Computed values

ordered Hf0.5Zr0.5O2 (Pc, #7), W_{Hf}-La_{Zr}, polar orthorhombic phase, Hf and Zr in alternate (001) planes, charge -3, spin 1, about C1 symmetry, nucleus: La with 8 O at 2.22 to 2.65 Å, part of the defect, 3.66 Å from the atom with the most spin
functional: HSE06
remark: hardly checked against measurements for such a metal; the isotropic part lacks core polarization
smallest-magnitude principal value of the ¹³⁹La hyperfine tensor: 2.20 MHz
¹³⁹La A-tensor principal component (intermediate in magnitude): 2.89 MHz
largest-magnitude principal value of the HFC tensor A(¹³⁹La): 3.92 MHz

dissociation of adsorbed Ir(CH2CHCH2)(CO)3 into adsorbed Ir(CH2CHCH)(CO)3 and H on CO-precovered Ir(111) (5.6 CO per nm²), 1.61 nm² cell
functional: harmonic transition-state theory on RPBE//rev-vdW-DF2
remark: the barrier may be far too high, as the path may not begin at the reactant's lowest pose; may be too fast, as any rise to the separated fragments isn't counted
log10(reaction probability per collision from the gas) at 300 °C, site blocking by the layer ignored: -12.7

ZnEt2 adsorbed on bare diamond(100), with symmetric dimers (2×1), coverage 0.99 per nm², intact
functional: HSE06-D3//r2SCAN+rVV10
remark: the same calculation in r2SCAN+rVV10 missed its lab check; at best metastable, as a reacted form is lower in r2SCAN+rVV10
adsorption energy (negative if bound): -0.93 eV

GaAs (gallium arsenide), V_{Ga}-Sn_{Ga}, in its lowest form at each charge
functional: HSE06
(1−/2−) level relative to the valence band maximum: 0.49 eV
pressure coefficient of ε(-1/-2) − EV: -9 meV/GPa
pressure coefficient of the (-1/-2) transition level relative to the conduction band, as depth below the CBM: 126 meV/GPa

reaction MoCp2Cl2* → Mo(cyclo[CCHCHCHCH])CpCl2* + H* on Mo(110) precovered with 11.4 O per nm², 1.75 nm² cell
functional: rev-vdW-DF2
remark: this method missed its lab check on clean surfaces' barriers; the layer has a lower arrangement that the search missed; the layer rearranges into a higher form than its reference, and a lower one may exist; it binds differently on the clean surface
ΔEa,app (covered − clean), with gas-phase reference states: 1.17 eV

a-In-Zn-O (cation ratio In:Zn = 1:3), O atom (bonded to 2 In and 2 Zn; 2.61 Å from the defect) at an O vacancy holding one H (charge -1; as H on metal; the missing O was bonded to 2 In and 1 Zn; nearest metals Zn at 1.9 Å, In at 2.1 Å, In at 2.2 Å, Zn at 2.6 Å and Zn at 2.9 Å)
functional: LAK on r2SCAN geometries
remark: such values missed their lab check; a learned potential made the glass; it may ionize in a larger cell; metals trap two of the electrons, and in HSE06 such forms are almost never as stable as charge +1
nuclear quadrupole coupling constant C_Q of ¹⁷O: -1.61 MHz

O diffusion along the coincidence interface of Rh(111) with Si-terminated 3C-SiC(111), matched at 4:3 surface cells, rotated by 30°, SiC strained by 0.7% and 0.7%
functional: RPBE
remark: the same calculation in r2SCAN missed its lab check; an idealized interface
energy of O in the substitutional position above its ground-state configuration there: 0.00 eV
energy of O in the interstitial position above its ground-state configuration there: 0.09 eV

reaction of [Fe(H2O)6]³⁺ with C5H10NO2S⁻ in water to give [Fe(C5H11NO2S)(OH)(H2O)4]²⁺ and H2O, ligand, in any protonation state: L-methioninate
functional: ωB97M-V/SMD//B3LYP-D4 with 12 explicit outer waters
remark: this method missed its lab check; the method's mean absolute error on like measurements is 2.5 log units
base-10 logarithm of the binding constant K at 25 °C: 9.1
ΔrG° at 25 °C: -51.9 kJ/mol

hexagonal La2O3 (P-3m1), F on O's site next to Si on La's site, charge +1, spin 1/2, on the O site with 6 La at a mean 2.73 Å, about C1 symmetry, nucleus: La with 7 O at 2.33 to 2.77 Å, 6.69 Å from the atom with the most spin
functional: r2SCAN on HSE06 geometries
remark: hardly checked against measurements for such a metal; this charge is never the stable one; the cell is far too small for this state; the orbital term is left out, and may be large; the isotropic part lacks core polarization
¹³⁹La Fermi contact hyperfine coupling: 22.7 MHz
b(¹³⁹La) (A∥ = a_iso + 2b): -0.40 MHz

bare Ta(110), Ti atom (in Cl2Ti; bonded to 2 Cl, and to 3 Ta of the surface) of the adsorbed product of the step TiCl3* → TiCl2* + Cl* (earlier: TiCl4 dissociates at its bond to Cl), coverage 0.81 per nm²
functional: RPBE ΔSCF on r2SCAN+rVV10 geometries
remark: its lab check passed, but had no case like this; may be in another magnetic state; its calibration, in a metal, may not carry over; the product may have lower forms; less sure for a transition metal in a compound
Ti 2p3/2 binding energy (referenced to the Fermi level, calibrated to one measured line): 453.35 eV

a-In-Ga-O (cation ratio In:Ga = 1:2), O atom (bonded to 2 In and 1 Ga; 3.10 Å from the defect) at an O vacancy (charge +2; the missing O was bonded to 3 Ga; nearest metals Ga at 2.1 Å, Ga at 2.4 Å, Ga at 2.5 Å, In at 3.2 Å and Ga at 3.3 Å)
functional: r²SCAN
remark: not checked against measurements; a learned potential made the glass; without the cell's charged background, about 0.2 eV higher per unit of positive charge; with the core hole its sign may differ
O 1s BE shift (initial state only) vs. mean O BE of the defect-free film: -0.28 eV
ΔEB(O 1s, initial state) with respect to the same site in the defect-free cell: 0.30 eV

bare, distorted (100) surface of cubic TaN, F atom (bonded to C; F-C 1.42 Å; one of 3 alike) of intact adsorbed hexafluorobutadiene, coverage 0.65 per nm²
functional: r2SCAN ΔSCF on r2SCAN+rVV10 geometries
remark: not checked against measurements; the thin slab distorts; the surface is metastable, as it has a lower form; the slab is probably too thin, so it may be 0.4 eV off; at best metastable, as a reacted form is lower
EB(F 1s) plus adsorbate-free surface work function, minus EB of F bonded to C in gaseous C4F6 (F–C 1.31 Å): -5.08 eV
initial-state part of the F 1s shift (relative to F bonded to C in gaseous C4F6, F-C 1.31 Å, after adding the adsorbate-free surface's work function): -2.40 eV
final-state (screening) part of the F 1s shift (relative to F bonded to C in gaseous C4F6, F-C 1.31 Å, after adding the adsorbate-free surface's work function): -2.68 eV